First-principles data

Ga2TeSe2 [I4_1md] was studied in derived from AMSET without the carriers' screening of phonons (r2SCAN's bands fitted to HSE06's, with spin-orbit coupling), and from the phonons' Boltzmann equation (r2SCAN+rVV10), where its p-type zT_max at 900 K with κ_lat extrapolated from 300 K equals 0.307.